Y2Cr3FeCo2C2 (Fmmm, orthorhombic) by PET-OMat-S (machine-learned potential) (remark: not the ground state) → formation energy 0.07 eV per atom
RhPd (P-3m1) by DFT (LDA) (remark: doubtful: it includes the strain energy of another functional's geometry) → formation energy 0.09 eV per atom
Au2SnBi2 (P2_1/m, monoclinic) by TM (remark: doubtful: it includes the strain energy of another functional's geometry) → formation energy 0.00 eV per atom
Zr8Cu (I4/mmm, tetragonal) by DFT-r2SCAN → formation energy 0.07 eV per atom
ZrCuSn (P63mc) by SOGGA (remark: doubtful: it includes the strain energy of another functional's geometry) → formation energy -0.48 eV per atom
ZrNbPd12Sb2 (I4/mmm, tetragonal) by SCAN+rVV10 (remark: doubtful: it includes the strain energy of another functional's geometry) → formation energy -0.51 eV per atom
VMo2CrN4 (P-6m2) by MACE-MPA-0 (machine-learned potential) → formation energy -0.56 eV per atom
Na3Ba2CaSb2Bi (Amm2, orthorhombic) by DFT-PBEsol → formation energy -0.81 eV per atom